First-principles data

Within r²SCAN-L, the $\mathrm{Ag_{Se}}$ defect (site 2 of 3) in HfSe$_{3}$ [P2$_{1}$/m] (1 out of 24) (remark: doubtful: it includes the strain energy of another functional's geometry) is found to have an energy of substitution of 0.56 eV.

Within GGA-PBEsol, the $\mathrm{Mo_{Au}}$ defect in Nb$_{3}$Au$_{2}$ [I4/mmm] (1 out of 10) is found to have an energy of substitution of 1.42 eV.

The $\mathrm{Br_{S}}$ defect (site 1 of 3) in HfPt$_{2}$S$_{3}$Se$_{3}$ [P3m1] (1 out of 12) was studied in r²SCAN+rVV10 (remark: doubtful: the cell isn't fully relaxed), where its energy of substitution equals 0.95 eV.

Cl substituting for S (2-fold site) in SbAsS3 [Pnma] (1 in 24) was studied in HSE06+D3(BJ) (remark: doubtful), where its energy of substitution equals 0.31 eV.

Ti substituting for Nb in A15 Nb3Sn [Pm-3n] (1 in 24) was studied in N12 (remark: doubtful: it includes the strain energy of another functional's geometry), where its energy of substitution equals -0.08 eV.

Within HSE, the $\mathrm{Ni_{Si}}$ defect in BaSi$_{2}$ [P4$_{3}$32] (1 out of 16) is found to have an energy of substitution of -0.01 eV.

The $\mathrm{Rh_{Nb}}$ defect in L12 NbRu$_{3}$ (1 out of 8) was studied in GGA-PBEsol (remark: doubtful), where its energy of substitution equals 1.21 eV.

The $\mathrm{Zr_{W}}$ defect (next to 4 Ag, 4 Al and 4 Cu) in W$_{2}$Ag$_{2}$CuAl$_{3}$ [P4mm] (1 out of 8) was studied in PET-OMat-S (machine-learned potential), where its energy of substitution equals -1.57 eV.

H substituting for O (site 1 of 4) in La3ScO6 [Cmc21] (1 in 24) was studied in HSE (remark: doubtful: the cells may differ in a second way, such as a distortion that only some of them made, so their differences needn't come from the stated change), where its energy of substitution equals 6.22 eV.

The $\mathrm{Pt_{Pd}}$ defect in Hf$_{2}$PdAg$_{3}$ [P4mm] (1 out of 4) was studied in GAM (remark: doubtful: it includes the strain energy of another functional's geometry), where its energy of substitution equals -0.56 eV.

The $\mathrm{Hg_{In}}$ defect in AuIn$_{2}$ [Fm$\bar{3}$m] (1 out of 16) was studied in PET-OMAD-S (machine-learned potential), where its energy of substitution equals 0.33 eV.

Cd substituting for Cu in AgCuInGaSe4 [I-4] (1 in 4) was studied in SG4, where its energy of substitution equals 0.24 eV.

Within HSE, the $\mathrm{Ir_{Si}}$ defect in Ta$_{2}$Si [I4/mcm] (1 out of 8) is found to have an energy of substitution of 0.21 eV.

The $\mathrm{P_{O}}$ defect (site 5 of 6) in Bi$_{2}$Ti$_{4}$O$_{11}$ [P$\bar{1}$] (1 out of 22) was studied in r²SCAN+D3(BJ), where its energy of substitution equals 7.23 eV.

The $\mathrm{N_{O}}$ defect (next to 2 Ti) in Sr$_{3}$NbTi$_{2}$O$_{9}$ [P$\bar{3}$m1] (1 out of 27) was studied in SevenNet-0 (machine-learned potential), where its energy of substitution equals 2.89 eV.

The $\mathrm{Pt_{Pd}}$ defect (site 4 of 5) in MnPd$_{14}$Cu [P4/mmm] (1 out of 28) was studied in GGA-PBEsol, where its energy of substitution equals -0.17 eV.

Within DFT-LDA, Hg substituting for In (site 1 of 3) in Cu4In3AlSe8 [P1] (1 in 6) (remark: doubtful: it includes the strain energy of another functional's geometry) is found to have an energy of substitution of 0.97 eV.

Within r²SCAN+rVV10, S substituting for O (4-fold site) in Mn2Sb2O7 [Fd-3m] (1 in 28) (remark: not the ground state; doubtful: it includes the strain energy of another functional's geometry) is found to have an energy of substitution of 1.04 eV.

Within r²SCAN, antimony at the platinum position (SbPt) in tetragonal Tl2PtCl4Br2 [I4/mmm] (1 in 4) is found to have an energy of substitution of -0.64 eV.

Within r²SCAN+D3(BJ), the $\mathrm{Si_{Al}}$ defect (5-fold site) in Y$_{3}$Ag$_{3}$Al$_{8}$ [C2/m] (1 out of 16) is found to have an energy of substitution of 0.18 eV.

Pb substituting for Ge in Na2Ga2GeS6 [Fdd2] (1 in 4) was studied in PBEsol+D3(BJ) (remark: doubtful: it includes the strain energy of another functional's geometry), where its energy of substitution equals 1.43 eV.

Within HSE, the $\mathrm{Cu_{Zn}}$ defect in defect chalcopyrite ZnGa$_{2}$Se$_{4}$ (1 out of 5) (remark: doubtful: it includes the strain energy of another functional's geometry) is found to have an energy of substitution of 2.06 eV.

Pb substituting for Lu in fergusonite LuNbO4 [C2/c] (1 in 4) was studied in DFT-LDA (remark: doubtful: it includes the strain energy of another functional's geometry), where its energy of substitution equals 7.54 eV.

Within r²SCAN, the $\mathrm{Pb_{Sn}}$ defect (next to 2 Ge and 2 Sn) in ordered Sn$_{0.25}$Ge$_{0.75}$ [P$\bar{1}$] (1 out of 8) is found to have an energy of substitution of 0.44 eV.